{"compound": "MgPt2Ga", "space_group": "No. 139", "method": "AM05+SOC", "average DOS within approximately ±0.2 eV of the Fermi level [states/eV per atom]": 0.223, "Fermi-surface average of vF [10⁵ m/s]": 10.04}
{"compound": "NbTi3Si4", "space_group": "No. 25", "method": "HSE06", "average DOS within approximately ±0.2 eV of the Fermi level [states/eV per atom]": 0.356}